Q: What does r2SCAN give for GaAl3N4 in R3m (at 8 GPa)?
A: The volume is 10.3 Å³ per atom.

Task: estimate the optPBE-vdW result for Ca2TiO4 in I4/mmm.
Answer: calculated band gap 1.90 eV